DFT results

Compound & Symmetry & Theory & m$_h$* (harmonic average over directions) [mₑ] & Voigt–Reuss–Hill shear modulus [GPa] & E$_{Hill}$ [GPa] & Elastic constant C$_{11}$ [GPa] & Elastic constant C$_{12}$ [GPa] \\
\hline
MgMoTeO6 & P312 & LDA+U & 1.279 & 61.97 & 160.8 & 281.2 & 160.1 \\